(Al, P) co-doped monoclinic HfO2 (P21/c) with 3.12% Al and 3.12% P on the cation sites, fully relaxed Hf30AlPO64 supercell, one special quasi-random structure by r2SCAN+rVV10 -> effective coordination number of Al 5.7, mean bond length of Al 1.953 Å, effective coordination number of Hf 6.5, mean bond length of Hf 2.117 Å, effective coordination number of P 4.0, mean bond length of P 1.559 Å
tetragonal (P42/nmc) HfO2 with Al on 12.5% of the cation sites and W on 6.25% of the cation sites, stress-free, one quasi-random Hf26Al4W2O64 cell by r2SCAN+rVV10 (remark: the tetragonal cell is distorted, and is tetragonal only on average) -> effective coordination number of Al 4.5, mean bond length of Al 1.846 Å, effective coordination number of Hf 6.4, mean bond length of Hf 2.121 Å, effective coordination number of W 5.3, mean bond length of W 1.898 Å
layered hexagonal Al0.75Sc0.25N co-doped with 4.17 cat% Mg and 4.17 cat% Zr, held flat, fully relaxed Al32Sc12Zr2Mg2N48 supercell, one special quasi-random structure by r2SCAN+rVV10 -> effective coordination number of Al 4.5, mean bond length of Al 1.971 Å, effective coordination number of Zr 4.8, mean bond length of Zr 2.091 Å, effective coordination number of Sc 4.9, mean bond length of Sc 2.110 Å
Al/Ta-codoped HfO2 in the antipolar Pbca phase, 6.25 cation% Al and 6.25 cation% Ta, coherent with the (001) plane of the polar phase at +2% biaxial strain, in its own most stable orientation, one SQS supercell (Hf28Al2Ta2O64) by r2SCAN+rVV10 -> effective coordination number of Al 4.7, mean bond length of Al 1.939 Å, effective coordination number of Hf 6.8, mean bond length of Hf 2.144 Å, effective coordination number of Ta 6.7, mean bond length of Ta 2.056 Å